We ran HSE03 on Ti4Mo (space group No. 87) and found that its DOS within ~0.2 eV of E_F is 1.213 states/eV per atom.